We ran r2SCAN+rVV10 on the (110) surface of TiTaRu2 (space group P4/mmm) (8.7 Å film) and found that its work function is 4.70 eV. When the (100) surface of Zr4TiC5 (space group C2/m) (19.0 Å film) is calculated with r2SCAN meta-GGA, the work function is 3.44 eV. When the (0001) surface of β-MoSi2 (space group P6222) (4.4 Å film) is calculated with HSE06 hybrid DFT, the work function is 4.19 eV. Experimentally, MoSi2 (I4/mmm) has a work function of 4.5 eV. When the (11-20) surface of Si2CGe (space group P3m1, No. 156) (3.4 Å film) is calculated with DFT (PBEsol), the work function is 4.53 eV.